Simulation summary

We ran r2SCAN meta-GGA on Rh₄NbMg₅ in #65 and found that its density is 6.40 g/cm³, its energy above competing phases is -11 meV/atom, its cohesive energy is 4.20 eV/atom and its states at Fermi level is 0.26 per eV per atom.
We ran r2SCAN+rVV10 on BiO₄N in #39 and found that its density is 6.08 g/cm³, its energy above competing phases is 43 meV/atom and its cohesive energy is 3.89 eV/atom. Experiment gives BiO4N (phase not stated) a density of 4.93 g/cm³ (298 K).
When Ta₂Sr₄S₉ in #150 is calculated with r2SCAN meta-GGA, the density is 4.43 g/cm³ and the cohesive energy is 5.14 eV/atom.
We ran r2SCAN meta-GGA on Sn₃Ga₂Ca₃O₁₂ in #122 and found that its density is 5.23 g/cm³ and its cohesive energy is 5.19 eV/atom.
We ran r2SCAN meta-GGA on InTaN2 in Ima2 and found that its density is 7.85 g/cm³ and its cohesive energy is 5.62 eV/atom.
When Cs15NaCa16I16Br32 in Cm (no spin) is calculated with r2SCAN0, the density is 3.82 g/cm³.
We ran r2SCAN meta-GGA on VTi₂O₄ in #74 and found that its density is 4.55 g/cm³, its cohesive energy is 6.47 eV/atom and its states at Fermi level is 0.275 per eV per atom.
When In2Ti5O11 in P-1 is calculated with r2SCAN+U+rVV10, the density is 3.58 g/cm³.
When Be4Ga4SbAs3Te4 in P2221 is calculated with r2SCAN+rVV10, the density is 5.24 g/cm³, the energy above competing phases is 33 meV/atom and the cohesive energy is 3.48 eV/atom.
When Pt₂YSr in #59 is calculated with r2SCAN meta-GGA, the density is 9.68 g/cm³, the energy above competing phases is 17 meV/atom, the cohesive energy is 5.43 eV/atom and the states at Fermi level is 0.43 per eV per atom.
When PbTa2O6 in P-31m is calculated with r2SCAN meta-GGA, the density is 8.44 g/cm³, the energy above competing phases is 32 meV/atom and the cohesive energy is 6.71 eV/atom.
We ran r2SCAN meta-GGA on TlSe-type InTlTe₂ and found that its density is 6.99 g/cm³, its energy above competing phases is -72 meV/atom and its cohesive energy is 2.75 eV/atom.
When RuGe2 in C2/m is calculated with r2SCAN meta-GGA, the density is 8.75 g/cm³, the energy above competing phases is 46 meV/atom, the cohesive energy is 4.90 eV/atom and the states at Fermi level is 0.16 per eV per atom.
We ran r2SCAN meta-GGA on Fe₂Ca₂O₅ in #46 and found that its density is 4.07 g/cm³, its energy above competing phases is -41 meV/atom and its cohesive energy is 5.50 eV/atom. In experiments on Fe2Ca2O5 (Pnma), the density is 3.98 g/cm³.
We ran r2SCAN meta-GGA on CoGa₅B₆O₁₈ in #2 and found that its density is 4.98 g/cm³, its energy above competing phases is 13 meV/atom and its cohesive energy is 5.84 eV/atom.
When NbAg₂RbS₄ in #23 is calculated with r2SCAN+rVV10, the density is 4.34 g/cm³, the energy above competing phases is 42 meV/atom and the cohesive energy is 4.11 eV/atom.
When Mo₂W₂CrO₁₅ in #2 is calculated with r2SCAN+rVV10, the density is 5.38 g/cm³, the energy above competing phases is 25 meV/atom and the cohesive energy is 5.85 eV/atom.
We ran r2SCAN meta-GGA on Sc₅Zr₁₀HgB₂₈Bi in #156 and found that its density is 6.12 g/cm³, its energy above competing phases is 34 meV/atom, its cohesive energy is 6.59 eV/atom and its states at Fermi level is 0.18 per eV per atom.
When MoTaSe in #129 is calculated with optB86b-vdW, the density is 10.74 g/cm³ and the states at Fermi level is 0.593 per eV per atom.
We ran r2SCAN meta-GGA on Fe2P-type Mn₂P in #189 and found that its density is 6.26 g/cm³, its energy above competing phases is 13 meV/atom, its cohesive energy is 3.82 eV/atom and its states at Fermi level is 0.48 per eV per atom. Experimentally, it has a density of 6.32 g/cm³ (Fe2P type).
When Nb₇Pt₂N₆ in #160 is calculated with r2SCAN meta-GGA, the density is 10.40 g/cm³, the energy above competing phases is 125 meV/atom, the cohesive energy is 6.76 eV/atom and the states at Fermi level is 0.33 per eV per atom.
We ran r2SCAN+rVV10 on PbGeO₄ in #88 and found that its density is 8.52 g/cm³, its energy above competing phases is 74 meV/atom and its cohesive energy is 4.50 eV/atom.
We ran optB86b-vdW on SnThO₂F₂ in #99 and found that its density is 6.93 g/cm³ and its energy above competing phases is 58 meV/atom.
When V₆Mg₆LiO₁₃ in #148 is calculated with r2SCAN meta-GGA, the density is 4.53 g/cm³, the energy above competing phases is 10 meV/atom and the cohesive energy is 5.59 eV/atom.